r2SCAN meta-GGA run on ZrGa4 [Cmmm] finished: magnetization M = 0.0 Bohr magnetons per atom
r²SCAN+U run on VNa₃O₄ [I4̄2m, No. 121] finished: magnetization M = 0.0 Bohr magnetons per atom
r2SCAN meta-GGA run on SnLa₃C [Pm3̄m, No. 221] finished: magnetization M = 0.0 Bohr magnetons per atom
rev-vdW-DF2 run on RhPtSe₂IF [P1̄, No. 2] finished: magnetization M = 0.0 Bohr magnetons per atom
r²SCAN+rVV10 run on BaMgTe2 [I-42d] finished: magnetization M = 0.0 Bohr magnetons per atom
HSEsol run on T2-Al₂MgC₂ finished: magnetization M = 0.0 Bohr magnetons per atom
r2SCAN meta-GGA run on V₃Sr₂Ba₃O₁₃ [P3̄, No. 147] finished: magnetization M = 0.0 Bohr magnetons per atom
r²SCAN+rVV10 run on AgMg₃PdP₃O₁₂ [Imma, No. 74] finished: magnetization M = 0.0 Bohr magnetons per atom
r2SCAN meta-GGA run on Pd₂CsSb₂ [C2/m, No. 12] finished: magnetization M = 0.0 Bohr magnetons per atom
r²SCAN+rVV10 run on cubic SrVO3 [Pm-3m] (remark: the magnetic order is undecided) finished: magnetization M = 0.2 Bohr magnetons per atom
r²SCAN+U+rVV10 run on HfSc₂CoO₆ [Ibca, No. 73] (remark: the magnetic order is undecided) finished: magnetization M = 0.0 Bohr magnetons per atom
r²SCAN+U run on NiHf(BO3)2 [C2/c] finished: magnetization M = 0.0 Bohr magnetons per atom